Computed values

Experimentally, GaN (P63mc) has an ionisation energy of 7.5 eV (p-type; sum of electron affinity and band gap). Calculations on the (110) surface of zinc-blende GaN [F-43m] (4.8 Å film) with GGA-PBE yield an IP of 5.6 eV.